Ta2CTe2, nanosheet
functional: LDA (VWN)
electronic density of states near the Fermi level (within about 0.2 eV): 0.207 states/eV per atom

AgIn2Sn2 in I4mm, -2.25% biaxial strain in the (001) plane, other dimensions held
functional: PBEsol
electronic density of states near the Fermi level (within about 0.2 eV): 0.441 states/eV per atom